{"formula": "tetragonal BaPb2Sn3O9", "sg": "No. 123", "xc": "PBE0@PBE", "calculated energy gap [eV]": 3.6}